Simulation summary

Task: estimate the rev-vdW-DF2 result for SiCl3N(C(CH3)(NCH3))(CH3)* → Me-amd* + SiCl3* on the Co/Si-terminated CoSi2(110) surface (Me-amd: N,N'-dimethylacetamidinate) (remark: this method missed its lab check; a lower, chelated state may have been missed; the saddle is mainly another motion than the bond's breaking).
Answer: transition-state energy relative to the adsorbed reactant 0.62 eV

Q: What does r2SCAN+rVV10//rev-vdW-DF2 give for the reaction H2O2* → OOH* + H* on Rh(111) precovered with 3.0 CH2CHCH2 per nm² (1.01 nm² cell) (remark: the same calculation in rev-vdW-DF2 missed its lab check on clean surfaces' barriers; the slab's lower magnetic state isn't used; a reactant or product has no intact minimum)?
A: The transition-state energy relative to the adsorbed reactant is 0.52 eV.

Q: What does r2SCAN+rVV10//rev-vdW-DF2 give for the transformation of surface-bound Cp into surface-bound CHCHCHCHCH on Cu(111) (remark: the same calculation in rev-vdW-DF2 missed its lab check)?
A: The transition-state energy relative to the adsorbed reactant is 1.86 eV.

Q: What does r2SCAN+rVV10//rev-vdW-DF2 give for the reaction Al(CH3)2Cl* → Al(CH3)Cl* + CH3* on Al/Sc-terminated Al3Sc(111) precovered with 2.5 acac per nm² (2.03 nm² cell, acac: acetylacetonate) (remark: the same calculation in rev-vdW-DF2 missed its lab check on clean surfaces' barriers; the barrier may be too high, as the path starts above the reactants' lowest state)?
A: The transition-state energy relative to the adsorbed reactant is 1.22 eV and the saddle-point energy with respect to the gaseous reactant is -0.03 eV.

Task: estimate the RPBE//rev-vdW-DF2 result for the reaction Ru(EtCp)(dmpd)* → Ru(dmpd)* + (EtCp)* on Ru(10-15) precovered with 11.8 H per nm² (1.69 nm² cell, dmpd: 2,4-dimethylpentadienyl) (remark: the barrier may be far too high, as the path may not begin at the reactant's lowest pose; DFT didn't follow the whole path; the reactant is unbound in this method, so this means little).
Answer: transition-state energy relative to the adsorbed reactant 1.88 eV

Task: estimate the rev-vdW-DF2 result for AlCl4(ads) → AlCl3(ads) + Cl(ads) on Al/Cu-terminated θ-CuAl2(101) (remark: this method missed its lab check).
Answer: transition-state energy relative to the adsorbed reactant 0.07 eV

Task: estimate the r2SCAN+rVV10//rev-vdW-DF2 result for *IrH(CO)4 → *Ir(CO)4 + *H on CO*-precovered Ir(111), 5.8 CO* nm⁻² (surface cell area 1.03 nm²) (remark: the same calculation in rev-vdW-DF2 missed its lab check on clean surfaces' barriers; the layer rearranges into a higher form than its reference, and a lower one may exist; an adsorbed state may be short-lived; it may split as it lands; only an estimate, as no saddle converged).
Answer: transition-state energy relative to the adsorbed reactant 0.21 eV

Q: What does rev-vdW-DF2 give for the loss of one F atom from adsorbed Al(CH3)F2 to the Pt(111) surface, leaving Al(CH3)F* and F* (remark: this method missed its lab check; a bond is so stretched that an adsorbate may be little more than its pieces; the top lies below the separated reactants or products)?
A: The transition-state energy relative to the adsorbed reactant is 1.36 eV.

Q: What does RPBE//rev-vdW-DF2 give for the reaction CCHCHCHC* → CCHCHCC* + H* on Al/Ru-terminated RuAl(110)?
A: The transition-state energy relative to the adsorbed reactant is 1.50 eV.

Task: estimate the r2SCAN+rVV10//rev-vdW-DF2 result for the reaction CH3CH2CH2* → CH3CHCH2* + H* on Mo/Si-terminated tetragonal MoSi2(110) (remark: the same calculation in rev-vdW-DF2 missed its lab check).
Answer: transition-state energy relative to the adsorbed reactant 1.10 eV

Q: What does RPBE//rev-vdW-DF2 give for the reaction HCHO* → HCO* + H* on Al/Cu-terminated η2-CuAl(001) (axes b < c < a)?
A: The transition-state energy relative to the adsorbed reactant is 0.88 eV and the saddle-point energy with respect to the gaseous reactant is -0.71 eV.

Task: estimate the optB88-vdW//rev-vdW-DF2 result for the reaction Al(CH3CH(CH2)CH3)(Me-amd)* → Al(CH3CH(CH2)CH3)* + Me-amd* on Al-terminated Ni2Al3(10-11) (Me-amd: N,N'-dimethylacetamidinate) (remark: the same calculation in rev-vdW-DF2 missed its lab check; DFT didn't follow the whole path).
Answer: transition-state energy relative to the adsorbed reactant 0.89 eV

Task: estimate the r2SCAN+rVV10//rev-vdW-DF2 result for the reaction MoH2Cp2* → MoH2(cyclo[CCHCHCHCH])(Cp)* + H* on Mo(321) precovered with 10.8 H per nm² (1.67 nm² cell) (remark: the same calculation in rev-vdW-DF2 missed its lab check on clean surfaces' barriers; an adsorbate's ring lies on the surface, and has nearly left its metal).
Answer: transition-state energy relative to the adsorbed reactant 0.40 eV

Task: estimate the optB88-vdW//rev-vdW-DF2 result for NiCl2* → NiCl* + Cl* on H-precovered Al/Ni-terminated NiAl(110) (12.8 H/nm²) (surface cell area 0.94 nm²) (remark: the same calculation in rev-vdW-DF2 missed its lab check on clean surfaces' barriers; the layer rearranges into a higher form than its reference, and a lower one may exist; the barrier may be too high, as the path starts above the reactants' lowest state; the saddle has no imaginary mode on a rigid slab).
Answer: transition-state energy relative to the adsorbed reactant 0.46 eV

Q: What does r2SCAN+rVV10//rev-vdW-DF2 give for *SiCl2CH3 → *SiClCH3 + *Cl on Mo5Si3(110) (Si-terminated) (remark: the same calculation in rev-vdW-DF2 missed its lab check)?
A: The transition-state energy relative to the adsorbed reactant is 0.30 eV.

Task: estimate the rev-vdW-DF2 result for the reaction SiF3N(CH3)2* → N(CH3)2* + SiF3* on Si-terminated HfSi(210) (axes b < c < a) (remark: this method missed its lab check; DFT didn't follow the whole path).
Answer: transition-state energy relative to the adsorbed reactant 0.46 eV and saddle-point energy with respect to the gaseous reactant -0.45 eV

Q: What does RPBE//rev-vdW-DF2 give for the reaction HfH(NH2)(Cp)* → Hf(NH2)(Cp)* + H* on Hf/N-terminated HfN(100)?
A: The transition-state energy relative to the adsorbed reactant is 1.01 eV.

Q: What does rev-vdW-DF2 give for the dissociation of adsorbed SiH2I2 into adsorbed SiHI2 and H on the Si-terminated (111) surface of C54-phase TiSi2 with 8.8 preadsorbed Si atoms per nm² (surface cell area 1.36 nm²) (remark: this method missed its lab check on clean surfaces' barriers)?
A: The transition-state energy relative to the adsorbed reactant is 0.80 eV, the activation energy of the reverse reaction from the separately adsorbed products is 1.44 eV and the saddle-point energy with respect to the gaseous reactant is 0.25 eV.

Q: What does r2SCAN+rVV10//rev-vdW-DF2 give for acetylacetonate deligation of adsorbed Al(acac)(CH3)2 to Al(CH3)2* + acac* on the Co(0001) surface (acac: acetylacetonate) (remark: the same calculation in rev-vdW-DF2 missed its lab check; its magnetic state may differ from rev-vdW-DF2's; a lower path, on which other bonds change too, may exist; only an estimate, as no saddle converged; further bonds break past the saddle)?
A: The transition-state energy relative to the adsorbed reactant is 1.36 eV and the saddle-point energy with respect to the gaseous reactant is -0.15 eV.

Q: What does RPBE//rev-vdW-DF2 give for dissociation of adsorbed TiCl4 into TiCl3* and Cl* on Al-terminated Al3Ti(110) bearing 5.7 C2H5 per nm² (surface cell area 1.4 nm²) (remark: the program warned about an electronic state; the layer rearranges into a higher form than its reference, and a lower one may exist; only an estimate, as no saddle converged; the reactant is unbound in this method, so this means little)?
A: The transition-state energy relative to the adsorbed reactant is 1.99 eV.

Task: estimate the rev-vdW-DF2 result for the reaction CH3Br* → CH3* + Br* on Al-terminated D023-ZrAl3(110) (remark: this method missed its lab check).
Answer: transition-state energy relative to the adsorbed reactant 0.27 eV and saddle-point energy with respect to the gaseous reactant -0.16 eV

Q: What does rev-vdW-DF2 give for the reaction IrCl(CO)3* → IrCl(CO)2* + CO* on Si-terminated IrSi(011) (axes b < a < c) precovered with 19.1 Ir per nm² (surface cell area 1.57 nm²) (remark: this method missed its lab check on clean surfaces' barriers; an adsorbed state may be short-lived; it may split as it lands)?
A: The transition-state energy relative to the adsorbed reactant is 0.05 eV.

Q: What does RPBE//rev-vdW-DF2 give for the elementary step SiHCH3* → SiCH3* + H* at the Si/Ti-terminated (0001) surface of Ti5Si3 (remark: the program warned about an electronic state; the barrier may be too low, as DFT didn't follow the whole path)?
A: The transition-state energy relative to the adsorbed reactant is 0.20 eV.

Task: estimate the RPBE//rev-vdW-DF2 result for Cl elimination from adsorbed SiBr3Cl to adsorbed SiBr3 on Si-terminated ZrSi2(021) (lattice axes c < a < b) (remark: DFT didn't follow the whole path; the reactant is unbound in this method, so this means little).
Answer: transition-state energy relative to the adsorbed reactant 0.51 eV